Computed values

Formula  Symmetry  Case  Functional  Remark  Result
PtPd3In4  R3  Co substituting for Pd, 1 in 12  HSE06  -  spin polarisation of the electronic states near the Fermi level -3.74 %; net magnetic moment of the simulation cell (spin only) 1.978 μ_B; highest spin magnetic moment among all atomic sites 1.975 μ_B
2H-barium nickelate  -  Be<sub>Ni</sub>, 1 in 6  CAM-B3LYP  doubtful  theoretical largest E$_{g}$ near the Fermi energy 5.028 eV